Q: What does r2SCAN meta-GGA give for the 121Sb Mössbauer spectrum of Ca2Pt4Sn3Sb (P-4m2)?
A: The Sb isomer shift δ (vs. InSb) is 0.64 mm/s, the Sb Mössbauer quadrupole coupling constant e²qQ is 5.49 mm/s, the EFG tensor eigenvalue V_zz for Sb is -12.5 ×10²¹ V/m² and the asymmetry parameter of the electric field gradient at Sb is 0.00.

Task: estimate the r2SCAN+rVV10 result for the 121Sb Mössbauer spectrum of Fr2PtSb2 (Cmcm).
Answer: Sb isomer shift δ (vs. InSb) 0.00 mm/s, Sb Mössbauer quadrupole coupling constant e²qQ -9.84 mm/s, EFG tensor eigenvalue V_zz for Sb 22.4 ×10²¹ V/m² and asymmetry parameter of the electric field gradient at Sb 0.26